| formula | system | method | remark | solution energy (from the free gas, negative if bound) [eV] |
|---|---|---|---|---|
| HfO₂ in non-crystalline form | one Ne atom, at one cell's lowest site, centred 2.07 Å from the nearest atom of the undisturbed glass, closest contact Ne to O 2.30 Å | PBE0-D3(BJ) on r2SCAN+rVV10 geometries | not checked against measurements; a learned potential made the glass | 0.85 |